With PBEsol, we obtain for Co2Pt4AuCu (space group P4mm) an elastic stiffness constant C13 of 194.0 GPa, an elastic stiffness constant C33 of 290.3 GPa, an elastic stiffness constant C44 of 86.97 GPa, a maximum atom-resolved spin moment of 1.957 μ_B and a ν_VRH of 0.346.